crystal & system & functional & remark & reaction energy of the ligand uptake step [eV] \\
\hline
(111) CdF$_{2}$ & reaction Cd(NMe2)* + F* + HNMe2(g) → Cd(NMe2)2* + HF(g) at a top Cd atom (originally bonded to 7 F), 1.50 nm² slab cell & RPBE//r²SCAN+rVV10 & not checked against measurements; a state may be metastable & 1.61 \\
(01$\bar{1}$2) surface of GaF$_{3}$ with one extra GaF$_{3}$ unit & reaction GaBr* + F* + SiBr4(g) → GaBr2* + SiFBr3(g) at the added Ga atom (originally bonded to 6 F), 2.01 nm² slab cell & HSE06-D3(BJ)//r²SCAN+rVV10 & not checked against measurements; a state may be metastable & -0.85 \\
(100) surface of HfF$_{4}$ with one extra HfF$_{4}$ unit & reaction HfH2* + F* + SiH4(g) → HfH3* + SiH3F(g) at the added Hf atom (originally bonded to 6 F), 1.52 nm² slab cell & ωB97M-V//r²SCAN+rVV10 & not checked against measurements & 0.87 \\
fluorinated m-ZrO$_{2}$($\bar{1}$11) with 18.0 F/nm² & reaction Zr(Me2amd)2* + F* + H(Me2amd)(g) → Zr(Me2amd)3* + HF(g) (Me2amd = N,N'-dimethylacetamidinate) at a top Zr atom (originally bonded to 6 F; already out on the surface, 6.4 Å from its lattice site), rebuilt surface geometry, in-plane cell area 1.33 nm² & HSE06-D3(BJ)//r²SCAN+rVV10 & not checked against measurements; includes a rearrangement of the surface; the surface has many rebuilt forms, and lower ones may exist; the surface is metastable, as it has a lower form & 0.49 \\
(110) CuCl & reaction Cu* + Cl* + H2O(g) → Cu(OH)* + HCl(g) at a top Cu atom (originally bonded to 3 Cl), 1.60 nm² slab cell & r²SCAN+rVV10 & not checked against measurements; the whole slab distorted, so it may not be the real surface & 0.89 \\
fluorinated anatase TiO$_{2}$(101) at 10.3 F/nm² & reaction Ti* + F* + SiI4(g) → TiI* + SiFI3(g) at a top Ti atom (originally bonded to 4 O and 2 F), 1.16 nm² slab cell & rev-vdW-DF2//r²SCAN+rVV10 & not checked against measurements & -0.33 \\
α-AlF$_{3}$(01$\bar{1}$2) at the hexacoordinated surface site & reaction Al* + DME(g) → Al(DME)* (DME = 1,2-dimethoxyethane) at a top Al atom (originally bonded to 6 F), 1.92 nm² slab cell & ωB97M-V//r²SCAN+rVV10 & not checked against measurements & -2.77 \\
amorphous ZrF4 & reaction ZrH2* + F* + SiH4(g) → ZrH3* + SiH3F(g) at a top Zr atom (originally bonded to 6 F), 1.39 nm² cell & rev-vdW-DF2//r²SCAN+rVV10 & not checked against measurements; one site of one small amorphous model & 0.71 \\